formula	symmetry	functional	energy of formation [eV/atom]
BiSbSnZn	R3m, #160	r2SCAN+rVV10	0.0
Ni2SiTi	Fm-3m, #225	r2SCAN	-0.6
MgMo2O4	F-43m	HSE06	-2.0
copper metavanadate	P-1, #2	r2SCANh	-2.1
AlSe3Y	Cmcm, #63	r2SCAN+rVV10	-1.5
BaO5PtSm2	P4/mbm, #127	r2SCAN	-2.9
AgGaS3Zn	I-42d, #122	r2SCAN	-0.7
NaHgCl3	Pnma	r2SCAN+rVV10	-1.3
ScGaN2	Pna21	r2SCAN	-1.2
perovskite LuGaO3	Pnma	r2SCANh	-3.0
AlInO3	P6_3/mmc, #194	HSEsol	-2.5
Cu3Tb7Te12	P1, #1	r2SCAN	-1.4
FePt5	Cmmm, #65	r2SCAN	-0.2
Co3O6Pt	P2/m, #10	r2SCAN	-1.0
Li6MgPb2	P-3m1, #164	r2SCAN	-0.3
2H-LiNbS2	P63/mmc	r2SCAN+rVV10	-1.5